Calculated properties

| formula | space group | system | method | remark | result |
|---|---|---|---|---|---|
| BaAg5Zn2 | Immm | (010) surface, 3.8 Å film | DFT-PBEsol | doubtful | WF 3.97 eV |
| NaRuF6 | R-3 | rhodium-for-ruthenium substitution, site fraction 1/4 | DFT-HSE06 | - | calculated electronic gap between occupied and empty levels 2.169 eV; net spin magnetisation per cell 11 Bohr magnetons; maximum site-projected spin moment 2.284 Bohr magnetons |
| YPt$_2$B | P3$_2$12 | $\mathrm{Ir_{Pt}}$ center, 1/18 substitution | DFT (LDA) | doubtful: it includes the strain energy of another functional's geometry | substitutional energy 0.53 eV |
| (010)-oriented Cu$_2$SnTe$_3$ surface | Imm2 | 12.9 Å thin film | DFT-PBEsol | doubtful | WF 4.49 eV |
| (11-20)-oriented In$_5$P$_3$As$_2$ surface | R-3m | 5.8 Å thin film | DFT (LDA) | - | average DOS within approximately ±0.2 eV of the Fermi level 0.497 states/eV per atom |
| Ti3C2N | Immm | (010) surface, 6.4 Å film | DFT-HSE06 | doubtful: it includes the strain energy of another functional's geometry | surface energy γ 1.70 J m⁻² |
| Sc$_4$Al$_3$N$_7$ | Cm | $\mathrm{S_{N}}$ center (site 4 of 7), 1/21 substitution | vdW-DF-cx | doubtful: it includes the strain energy of another functional's geometry | substitutional energy 2.32 eV |
| M-fergusonite lutetium niobate | - | $\mathrm{Dy_{Lu}}$ center, doped with 25% dysprosium | DFT-HSE06 | - | calculated electronic gap between occupied and empty levels 5.136 eV; net spin magnetisation per cell 5 Bohr magnetons; maximum site-projected spin moment 4.911 Bohr magnetons |
| Mg2Cd2HgS5 | Cm | - | DFT-r2SCAN | - | effective mass of electrons 0.21 m₀ |
| Cs$_3$RbCd$_2$Pb$_2$ | Pm | - | PET-OMat-S (machine-learned potential) | - | B$_0$ 9 GPa |
| Sc$_6$PtSe$_2$ | P-62m | - | DFT-PBEsol | - | average DOS within approximately ±0.4 eV of the Fermi level 1.064 states/eV per atom; G$_H$ 38.43 GPa; VRH Young's modulus 100.6 GPa; elastic tensor component C$_{11}$ 129.3 GPa; elastic tensor component C$_{12}$ 80.35 GPa; elastic tensor component C$_{13}$ 61.55 GPa |
| Al$_2$NP | Pmc2$_1$ | - | HLE17 | - | effective mass of electrons 0.28 m₀ |